ZnNbF6 in P-1, no. 2 was studied in DFT (r2SCAN), where its heat of formation equals -3.0 eV/atom.

Ac2WMoN6 in P4mm, no. 99 was studied in DFT (r2SCAN), where its heat of formation equals -1.1 eV/atom.

La6RhPt5 in C2/m, no. 12 was studied in DFT (r2SCAN), where its heat of formation equals -1.1 eV/atom.

K2RhS2 in Immm, no. 71 was studied in DFT (r2SCAN), where its heat of formation equals -1.0 eV/atom.